Calculated properties

[HISS] β-Si3N4 (space group P63/m), Ge on N's site, on the N site with 3 Si neighbours at a mean 1.73 Å, net spin 0 μB at charge +1 and 1 μB at charge 0 (remark: one charge is never the lowest (negative U); such values missed their lab check): lattice relaxation energy in charge state +1, starting from the relaxed structure of charge state 0 = 1.07 eV, Huang–Rhys S of the final charge state +1 after a vertical transition at the geometry of charge state 0 = 28, 1D effective phonon energy ħΩ, charge +1, +1/0 CCD = 33 meV, lattice relaxation energy in charge state 0, starting from the relaxed structure of charge state +1 = 1.55 eV, Huang–Rhys S of the final charge state 0 after a vertical transition at the geometry of charge state +1 = 54, 1D effective phonon energy ħΩ, charge 0, +1/0 CCD = 26 meV
[DD-r2SCAN] monoclinic hafnium oxide, zirconium–hydrogen complex (Zr_Hf–H_i), net spin moment: 1 μB for charge 0, 0 μB for charge -1, metastable defect configuration for charge 0 (remark: one charge is never the lowest (negative U); such values missed their lab check): lattice relaxation energy in charge state 0, starting from the relaxed structure of charge state -1 = 1.74 eV, Huang–Rhys S of the final charge state 0 after a vertical transition at the geometry of charge state -1 = 46, 1D effective phonon energy ħΩ, charge 0, 0/-1 CCD = 34 meV, lattice relaxation energy in charge state -1, starting from the relaxed structure of charge state 0 = 2.11 eV, Huang–Rhys S of the final charge state -1 after a vertical transition at the geometry of charge state 0 = 44, 1D effective phonon energy ħΩ, charge -1, 0/-1 CCD = 45 meV
[r²SCAN] 4H-silicon carbide (space group P63mc, hexagonal), titanium at an interstitial site (Ti_i), μ_tot(q = +1) = 3 μB, μ_tot(q = 0) = 2 μB (remark: the spin is unsure; such values missed their lab check): lattice relaxation energy in charge state +1, starting from the relaxed structure of charge state 0 = 0.25 eV, Huang–Rhys S of the final charge state +1 after a vertical transition at the geometry of charge state 0 = 3.8, 1D effective phonon energy ħΩ, charge +1, +1/0 CCD = 53 meV, lattice relaxation energy in charge state 0, starting from the relaxed structure of charge state +1 = 0.22 eV, Huang–Rhys S of the final charge state 0 after a vertical transition at the geometry of charge state +1 = 3.4, 1D effective phonon energy ħΩ, charge 0, +1/0 CCD = 50 meV
[HISS] zinc-blende Si0.5Ge0.5, vacancy–fluorine complex (Vac_Ge–F_i), ordered compound, not a random alloy, M_tot(q = +1) = 0 μB, M_tot(q = 0) = 1 μB (remark: the same atoms are lower as another defect; one charge is never the lowest (negative U); such values missed their lab check): lattice relaxation energy in charge state +1, starting from the relaxed structure of charge state 0 = 0.21 eV, Huang–Rhys S of the final charge state +1 after a vertical transition at the geometry of charge state 0 = 13, 1D effective phonon energy ħΩ, charge +1, +1/0 CCD = 16 meV, lattice relaxation energy in charge state 0, starting from the relaxed structure of charge state +1 = 0.19 eV, Huang–Rhys S of the final charge state 0 after a vertical transition at the geometry of charge state +1 = 12, 1D effective phonon energy ħΩ, charge 0, +1/0 CCD = 16 meV
[HSE06] α-quartz SiO2 (space group P3221), vacancy of Si, net spin 1 μB at charge -1 and 0 μB at charge -2, in a metastable form at charge -2 (remark: one charge is never the lowest (negative U); such values missed their lab check): lattice relaxation energy in charge state -1, starting from the relaxed structure of charge state -2 = 1.28 eV, lattice relaxation energy in charge state -2, starting from the relaxed structure of charge state -1 = 1.51 eV
[HISS] silicon, bismuth–zinc complex (BiSi–ZnSi), μ_tot(q = 0) = 1 μB, μ_tot(q = -1) = 0 μB (remark: such values missed their lab check): lattice relaxation energy in charge state 0, starting from the relaxed structure of charge state -1 = 0.14 eV, Huang–Rhys S of the final charge state 0 after a vertical transition at the geometry of charge state -1 = 6.3, 1D effective phonon energy ħΩ, charge 0, 0/-1 CCD = 23 meV, lattice relaxation energy in charge state -1, starting from the relaxed structure of charge state 0 = 0.19 eV, Huang–Rhys S of the final charge state -1 after a vertical transition at the geometry of charge state 0 = 6.9, 1D effective phonon energy ħΩ, charge -1, 0/-1 CCD = 27 meV
[HSE06] gallium nitride, rhenium incorporated on the gallium sublattice (ReGa), μ_tot(q = +3) = 1 μB, μ_tot(q = +2) = 2 μB (remark: such values missed their lab check): lattice relaxation energy in charge state +3, starting from the relaxed structure of charge state +2 = 0.61 eV, Huang–Rhys S of the final charge state +3 after a vertical transition at the geometry of charge state +2 = 11, 1D effective phonon energy ħΩ, charge +3, +3/+2 CCD = 49 meV, lattice relaxation energy in charge state +2, starting from the relaxed structure of charge state +3 = 0.62 eV, Huang–Rhys S of the final charge state +2 after a vertical transition at the geometry of charge state +3 = 11, 1D effective phonon energy ħΩ, charge +2, +3/+2 CCD = 50 meV
[r²SCAN] IGZO (space group P2/m, monoclinic), nitrogen–vacancy complex (NO–VO), ordered-cation model, one O site coordinated by 2 Ga and 2 Zn at 2.03 Å on average, another O site by 3 In and 1 Zn at 2.12 Å on average, total magnetization 0 μB (q = +3) and 1 μB (q = +2) (remark: one charge is never the lowest (negative U); a lower electronic state was found; the pair isn't bound at some charges; an unsure charge correction; one charge would lose its carrier to a band; such values missed their lab check): lattice relaxation energy in charge state +3, starting from the relaxed structure of charge state +2 = 0.94 eV